Simulation summary

SiSe2 (silicon diselenide) in P3_121, +0.5% (0001) biaxial strain / DFT (PBEsol) / strain component in the direction normal to (0001): -0.099 %
Ru3Pt in P-6m2, -1% biaxial strain in the (0001) plane / DFT (PBEsol) / strain component in the direction normal to (0001): 0.747 %